Calculated properties

Within r²SCAN, iron substituting for indium near the interface of amorphous HfO2 on amorphous In3GaZn2O8 (6-coordinated site (all O) in amorphous In3GaZn2O8, 0.7 Å away from interface 2) (remark: one site in one model; one charge is only metastable; the glass itself may hold the carrier) is found to have a transition level above valence band of amorphous In3GaZn2O8 (0/-1) of 2.14 eV.